Computed values

1. KCrSi3O8 (P-1): PBE+U maximum local spin moment 2.920 Bohr magnetons
2. Ga3AlSb3As (Amm2), +1.2% biaxial strain in the (001) plane: DFT-PBE longest Sb–neighbour distance in the first coordination sphere 2.721 Å, strain component in the direction normal to (001) -1.138 %
3. WO2 (tungsten dioxide) (Pa-3), fixed SnO2 cell: DFT-PBEsol VRH Poisson's ratio 0.382, longitudinal sound speed in the polycrystalline material 5.073 km s⁻¹, polycrystalline shear wave velocity 2.217 km s⁻¹, Debye temperature from elastic constants 333.5 K
4. Ti2Sn (P6_3/mmc), under 2.5 GPa pressure: SCAN computed band gap 0.00 eV